Simulation summary

Formula  Space group  Case  Theory  Remark  Result
tetragonal HfPdCuSi2  I-4m2, #119  (100)-oriented surface, 5.6 Å slab  HSE06  doubtful: it includes the strain energy of another functional's geometry  γ_surf 2.03 J m-2
cubic HfRu3C  Pm-3m, #221  Hf-site Zr, sublattice concentration 1/8  HSE03  -  electronic DOS in a window of about ±0.4 eV centered on the Fermi energy 0.235 states/eV per atom
trigonal Ti6Al2O  P-3m1, #164  (0001)-oriented surface, 9.3 Å slab  r2SCAN  -  workfunction 4.52 eV
monoclinic PtSn2Nb2S10  Cm, #8  freestanding sheet, 1-layer  HISS  -  theoretical minimum direct band gap 0.515 eV
orthorhombic Nb2B3  Cmcm, #63  -  r2SCAN  -  lattice parameter a 3.307 Å; lattice constant b 19.50 Å; length of lattice vector c 3.126 Å
wurtzite-derived zinc silicon nitride  -  Zn-site In, sublattice concentration 1/8  vdW-DF-C09  doubtful: it includes the strain energy of another functional's geometry  ΔE_sub 3.09 eV
orthorhombic BaPb2  Pnma, #62  -  MS-PBEl  doubtful: it includes the strain energy of another functional's geometry  formation enthalpy -0.54 eV atom⁻¹
Y12Pb2As7Sb7  R-3  far pair  OFR2  doubtful: it includes the strain energy of another functional's geometry  E(pair) − E(isolated defects) 0.025 eV
trigonal Pd2In3  P-3m1, #164  In-site Pb (6-fold site), sublattice concentration 1/18  PBEsol  -  electronic DOS in a window of about ±0.4 eV centered on the Fermi energy 0.294 states/eV per atom
Mg3In2SnO8  Cm  neutral O vacancy (site 5 of 8), 28-atom cell  r2SCAN  -  theoretical maximum bandgap in the neighbourhood of the Fermi energy 0.816 eV; theoretical energy gap between occupied and unoccupied states 0.816 eV
tetragonal Rh2AgSe4  I41/amd, #141  neutral Ag-on-Rh antisite, 28-atom simulation cell  HSE06  -  electronic DOS in a window of about ±0.4 eV centered on the Fermi energy 0.403 states/eV per atom
orthorhombic NbVMo2B4  Amm2, #38  (010)-oriented surface, 4.7 Å slab  HSE06  -  theoretical band-gap energy 0.00 eV
monoclinic La6Co2N  C2/m, #12  (110)-oriented surface, 11.2 Å slab  HSE06  doubtful: it includes the strain energy of another functional's geometry  γ_surf 0.63 J m-2
rhombohedral Pd3AuSb8  R-3, #148  Sb-site In (next to 1 Au, 2 Pd and 1 Sb), sublattice concentration 1/16  PBEsol  -  ΔE_sub 0.27 eV
hexagonal Ta4C2SbAs  P-6m2, #187  (11-20)-oriented surface, 5.0 Å slab  r2SCAN+SOC  -  electronic DOS in a window of about ±0.2 eV centered on the Fermi energy 0.529 states/eV per atom
orthorhombic CoGa2  Cmcm, #63  (010)-oriented surface, 12.6 Å slab  LDA  -  workfunction 4.27 eV